crystal	symmetry	theory	remark	magnetization M [μ_B/atom]
Ga3PSe3	R3m	r2SCAN+rVV10	-	0.0
CuPtSbS$_3$	P2$_1$2$_1$2$_1$	r2SCAN	-	0.0
Mn$_2$VO$_5$	Pnma	r2SCAN	the magnetic order is undecided	0.1
CaZn$_2$Ge$_2$	I4/mmm	r2SCAN	-	0.0
CaSmAl4	F-43m	r2SCAN	4f moments left out	0.0
BaIn$_2$Te$_2$S$_2$	Cccm	r2SCAN	-	0.0
BaGdCuO$_2$(BO$_3$)	P4bm	r2SCAN	the magnetic order is undecided	0.0
As$_3$Se$_2$S	P$\bar{3}$m1	vdW-DF-cx	-	0.0
Hf$_3$CS$_3$	P2$_1$/m	r2SCAN+rVV10	-	0.0
GeSb$_4$S$_4$	P$\bar{3}$m1	optB86b-vdW	-	0.0
ordered MgTe$_{0.8}$S$_{0.2}$	I$\bar{4}$m2	r2SCAN+rVV10	-	0.0
GaAsO$_4$	Cmmm	r2SCANh	-	0.0
BaS	Pm-3m	r2SCAN	-	0.0
CaPd6Sn4	P-6m2	r2SCAN+rVV10	-	0.0
SrLa$_2$Se$_4$	I$\bar{4}$2d	r2SCAN	-	0.0
LiTaTeO$_6$	R3	r2SCAN+rVV10	-	0.0